Computed values

BaIn4As2 (C2/m) by DFT (r2SCAN) → mean bond length between the As site and its 5 nearest neighbours 2.883 Å